At the PBE0-D3(BJ)//ωB97X-D3(BJ) level, the gas-phase ion-pair formation e⁻ + CoCp(CO)(py) → Co(CO)(py)⁺ + Cp⁻ + e⁻ (py: pyridine) (remark: not checked against measurements; the double hybrid and the other functionals disagree; a ground state's spin is unsure) shows a thermochemical threshold energy at 0 K of 6.55 eV.